Calculated properties

When SrCu [R-3m] (-1% uniaxial strain along [0001]) is calculated with HSE06 hybrid DFT, the volume is 32.1 Å³/atom.
We ran GLLB-SC on SnSrCl₆ [No. 225] and found that its mean electron mass is 0.59 m_e.